DFT results

Compound	Case	Method	Remark	EB(Cl 2p3/2) (adsorbate-free surface E_vac = 0, calibrated to one experimental line) [eV]
clean Si(100)-p(2×2) with buckled dimers	Cl atom (bonded to Si of the surface) of reacted Si2Cl6 (split into Cl5Si2 (on Si) and Cl (on Si)), adsorption density 0.85 nm⁻²	PBEsol ΔSCF on r2SCAN+rVV10 geometries	its lab check passed, but had no case like this; other products may be lower	203.95